[PBEsol+U] CuMn2InTe4 (I-42m): net spin moment = 0.00 Bohr magnetons per atom